Computed values

CsLiCdTe2 [I-4m2] was studied in DFT-PBEsol, where its lowest zone-center optical phonon frequency (negative if imaginary) equals 48.27 cm⁻¹, its average ε∞ equals 6.173, its lattice thermal conductivity (κxx + κyy + κzz)/3 at 300 K equals 0.945 W m-1 K-1, its lattice thermal conductivity perpendicular to the c axis at 300 K equals 1.106 W m-1 K-1, its κph ∥ c at 300 K equals 0.622 W m-1 K-1 and its orientation-averaged phonon thermal conductivity at 300 K for isotopically pure material equals 0.956 W m-1 K-1.